DFT results

Crystal & System & Functional & Remark & Wiberg bond index between Co and coordinated ammonia & Wiberg bond index (WBI) between Co and the hydroxo ligand & Lowest Wiberg index between cobalt and an aqua ligand & Largest Wiberg index between cobalt and any aqua ligand \\
\hline
aqueous [Co(NH3)(OH)(H2O)4]⁺ & octahedral, quartet & ωB97M-V/SMD//B3LYP-D4 with no outer waters & a structure keeps a stray imaginary mode & 0.21 & 0.34 & 0.12 & 0.13 \\